When the reaction Zr(N(CH3)2)(Cp)* → Zr(N(CH3)2)* + (Cp)* on Al-terminated D023-ZrAl3(110) is calculated with r2SCAN+rVV10//rev-vdW-DF2 (remark: the same calculation in rev-vdW-DF2 missed its lab check), the activation barrier from the adsorbed reactant is 2.45 eV.
When the reaction cyclo[CH2CH2CH2CHCH]* → cyclo[CH2CH2CHCHCH]* + H* on Al-terminated Ni2Al3(10-11) is calculated with r2SCAN+rVV10//rev-vdW-DF2 (remark: the same calculation in rev-vdW-DF2 missed its lab check), the activation barrier from the adsorbed reactant is 1.02 eV and the energy of the transition state relative to the gas-phase reactant is -0.69 eV.
When N2H4* → 2 NH2* on F-precovered Ir(211) (12.8 F/nm²) (periodic surface cell of 1.09 square nanometres) is calculated with RPBE//rev-vdW-DF2 (remark: the layer rearranges into a higher form than its reference, and a lower one may exist), the activation barrier from the adsorbed reactant is 1.53 eV, the reverse activation barrier from the separately adsorbed products is 1.19 eV and the energy of the transition state less that on the clean surface, both relative to the gas is 0.21 eV.
When the reaction MoCp(CO)2(NO)* → MoCp(CO)(NO)* + CO* on Mo(321) precovered with 10.8 NH per nm² (1.67 nm² cell) is calculated with optB88-vdW//rev-vdW-DF2 (remark: the same calculation in rev-vdW-DF2 missed its lab check on clean surfaces' barriers; the surface itself rearranges; an adsorbed state may be short-lived; it may split as it lands; the saddle has no imaginary mode on a rigid slab; an earlier saddle may be higher), the activation barrier from the adsorbed reactant is 0.27 eV.
When the reaction Al(CH3)2Cl* → Al(CH3)Cl* + CH3* on Al-terminated RuAl(100) precovered with 1.9 chd per nm² (1.61 nm² cell, chd: 1,3-cyclohexadiene) is calculated with rev-vdW-DF2 (remark: this method missed its lab check on clean surfaces' barriers), the activation barrier from the adsorbed reactant is 0.97 eV and the energy of the transition state relative to the gas-phase reactant is -0.86 eV.
We ran r2SCAN+rVV10//rev-vdW-DF2 on SiClF2(a) → SiF2(a) + Cl(a) on Ti5Si3(0001)-Si/Ti (remark: the same calculation in rev-vdW-DF2 missed its lab check; run without spin, with rev-vdW-DF2's change with spin added; the program warned about an electronic state) and found that its activation barrier from the adsorbed reactant is 0.83 eV.
We ran RPBE//rev-vdW-DF2 on H atom transfer from adsorbed CH3CCHCCH to the Al-terminated NiAl(100) surface, leaving CH2CCHCCH* and found that its activation barrier from the adsorbed reactant is 1.02 eV.
We ran r2SCAN+rVV10//rev-vdW-DF2 on the reaction Co(tmeda)Cl2* → Co(CH3N(CH2)CH2CH2N(CH3)CH3)Cl2* + H* on Si-terminated CoSi2(111) precovered with 8.1 H per nm² (1.49 nm² cell, tmeda: tetramethylethylenediamine) (remark: the same calculation in rev-vdW-DF2 missed its lab check on clean surfaces' barriers; an adsorbed state may be short-lived; it may split as it lands; the layer has a lower arrangement that the search missed; the barrier may be far too high, as the path may not begin at the reactant's lowest pose) and found that its activation barrier from the adsorbed reactant is 3.07 eV.